Relaxed structures from a DFT study of CoCp(CO)2 adsorbed on Si(111), with one H on each top Si atom

They can include metastable forms and reference structures, such as a clean host or a free molecule. Learned potentials proposed many of the starting structures, and made any amorphous part.

A slab (C7CoH23O2Si54), relaxed in r2SCAN+rVV10 with the first 27 atoms held:
87
Lattice="11.531 0 0 -5.7655 9.9862 0 0 0 31" pbc="T T F"
H 1.922 1.11 5
H 5.766 1.11 5
H 9.609 1.11 5
H 0 4.438 5
H 3.844 4.438 5
H 7.687 4.438 5
H -1.922 7.767 5
H 1.922 7.767 5
H 5.766 7.767 5
Si 1.922 1.11 6.496
Si 5.766 1.11 6.496
Si 9.609 1.11 6.496
Si 0 4.438 6.496
Si 3.844 4.438 6.496
Si 7.687 4.438 6.496
Si -1.922 7.767 6.496
Si 1.922 7.767 6.496
Si 5.766 7.767 6.496
Si 0 0 7.28
Si 3.844 0 7.28
Si 7.687 0 7.28
Si -1.922 3.329 7.28
Si 1.922 3.329 7.28
Si 5.766 3.329 7.28
Si -3.844 6.657 7.28
Si 0 6.657 7.28
Si 3.844 6.657 7.28
Si 0.001 -0.001 9.631
Si 3.842 -0.001 9.631
Si -1.921 3.327 9.627
Si 1.922 3.328 9.63
Si 5.764 3.328 9.627
Si -3.844 6.659 9.63
Si 0.001 6.658 9.629
Si 3.843 6.657 9.629
Si 1.921 9.985 9.626
Si 0 2.218 10.419
Si 3.844 2.218 10.419
Si 7.687 2.218 10.407
Si -1.922 5.546 10.411
Si 1.922 5.546 10.417
Si 5.766 5.546 10.413
Si -3.843 8.877 10.426
Si 0 8.877 10.416
Si 3.842 8.877 10.414
Si -0.001 2.215 12.772
Si 3.844 2.215 12.771
Si 7.686 2.214 12.754
Si -1.92 5.546 12.76
Si 1.922 5.547 12.77
Si 5.765 5.547 12.763
Si -3.844 8.875 12.783
Si 0.001 8.878 12.768
Si 3.84 8.88 12.763
Si 1.922 1.111 13.54
Si 5.77 1.11 13.533
Si 9.604 1.111 13.531
Si 0 4.435 13.528
Si 3.845 4.436 13.529
Si 7.689 4.432 13.514
Si -1.916 7.762 13.527
Si 1.922 7.767 13.53
Si 5.758 7.766 13.524
H 1.924 1.127 15.034
H 5.786 1.119 15.026
H 9.586 1.118 15.024
H -0.007 4.441 15.025
H 3.851 4.441 15.026
H 7.693 4.413 15.011
H -1.901 7.74 15.02
H 1.925 7.768 15.026
H 5.739 7.756 15.017
H 6.324 5.876 16.56
H -2.526 5.877 16.725
O 11.357 0.072 17.015
O -1.809 9.946 17.029
C -2.659 9.222 17.306
C -5.132 9.289 17.299
C 6.915 6.195 17.404
C -3.215 6.195 17.491
Co -3.928 8.15 17.734
C 6.403 6.744 18.631
C -2.854 6.734 18.778
H 5.359 6.898 18.855
H -1.845 6.881 19.13
C -4.038 7.033 19.496
H -4.1 7.444 20.491

A slab (C7CoH23O2Si54), relaxed in r2SCAN+rVV10 with the first 27 atoms held:
87
Lattice="11.531 0 0 -5.7655 9.9862 0 0 0 31" pbc="T T F"
H 1.922 1.11 5
H 5.766 1.11 5
H 9.609 1.11 5
H 0 4.438 5
H 3.844 4.438 5
H 7.687 4.438 5
H -1.922 7.767 5
H 1.922 7.767 5
H 5.766 7.767 5
Si 1.922 1.11 6.496
Si 5.766 1.11 6.496
Si 9.609 1.11 6.496
Si 0 4.438 6.496
Si 3.844 4.438 6.496
Si 7.687 4.438 6.496
Si -1.922 7.767 6.496
Si 1.922 7.767 6.496
Si 5.766 7.767 6.496
Si 0 0 7.28
Si 3.844 0 7.28
Si 7.687 0 7.28
Si -1.922 3.329 7.28
Si 1.922 3.329 7.28
Si 5.766 3.329 7.28
Si -3.844 6.657 7.28
Si 0 6.657 7.28
Si 3.844 6.657 7.28
Si -0.001 -0.001 9.63
Si 7.69 -0.001 9.631
Si -1.921 3.328 9.63
Si 1.921 3.329 9.627
Si 5.768 3.329 9.627
Si -3.843 6.656 9.629
Si 0.001 6.657 9.63
Si 3.845 6.66 9.631
Si -1.919 9.984 9.625
Si 0.002 2.219 10.417
Si 3.845 2.217 10.402
Si 7.688 2.219 10.418
Si -1.92 5.546 10.417
Si 1.924 5.548 10.415
Si 5.766 5.548 10.417
Si -3.841 8.876 10.41
Si 0.003 8.875 10.418
Si 3.845 8.877 10.427
Si 3.846 2.21 12.746
Si 0.004 2.216 12.769
Si 7.687 2.217 12.77
Si -1.919 5.546 12.769
Si 1.923 5.547 12.767
Si 5.769 5.547 12.77
Si -3.836 8.879 12.758
Si 0.003 8.877 12.77
Si 3.846 8.878 12.785
Si 1.93 1.108 13.526
Si 5.763 1.111 13.53
Si 9.612 1.115 13.534
Si 0.003 4.435 13.531
Si 3.845 4.423 13.511
Si 7.69 4.436 13.531
Si -1.919 7.766 13.527
Si 1.922 7.764 13.536
Si 5.778 7.77 13.525
H 1.95 1.109 15.019
H 5.739 1.122 15.022
H 9.613 1.138 15.026
H 0.006 4.437 15.027
H 3.841 4.386 15.007
H 7.688 4.438 15.028
H -1.926 7.768 15.024
H 1.909 7.754 15.032
H 5.805 7.782 15.02
H 4.011 6.314 16.17
O 7.541 0.356 17.04
O 0.14 0.776 17.178
C 4.079 6.682 17.181
C 2.675 9.68 17.32
C 5.144 9.929 17.402
H 6.26 7.024 17.465
Co 4.008 8.691 17.746
H 1.946 6.798 17.824
C 5.259 7.053 17.866
C 2.99 6.938 18.06
C 4.904 7.484 19.195
C 3.506 7.404 19.318
H 5.593 7.835 19.946
H 2.919 7.678 20.18
